Calculated properties

With r2SCAN, we obtain for the calcium ruthenium germanide CaRuGe [P4/nmm] a shear modulus G of 43 GPa and a Young's modulus of elasticity of 106 GPa.
Calculations on the (111) surface of Sc2SiAs [Cmcm] with r2SCAN yield a specific surface energy of 0.95 J m⁻².
Calculations on Ag2Au4Ga3Al3O12 [P2/m] with HSE06 yield a mean atomic volume of 11.6 Å3/atom.
Calculations on the (001) facet of Sn4RhHg3Ag8Te8Se8 [C2] with r2SCAN+rVV10 yield a specific surface energy of 0.32 J m⁻².
Calculations on the (0001) surface of Hf2Zr2Pb2C3 [P-3m1] (slab: large) with the study of adsorption in BEEF-vdW (on RPBE's structures) yield a BEEF-vdW ensemble uncertainty in the O adsorption energy of 0.26 eV.
Calculations on the (110) facet of Heusler InNi2Mg with RPBE yield a ΔE_N (RPBE) of -0.22 eV, a ΔE_O (RPBE) of -0.44 eV and a difference in energy of adsorption (N minus O) at the GGA-RPBE level of 0.22 eV.
Calculations on the cesium hafnium zirconium nitride CsHf6Zr3N12 [P-31m] with r2SCAN yield a net magnetic moment μ of 0.00 μB per atom.
With r2SCAN, we obtain for the (210) facet of manganese iron boride MnFe2B [Pnma] a specific surface energy of 2.68 J m⁻².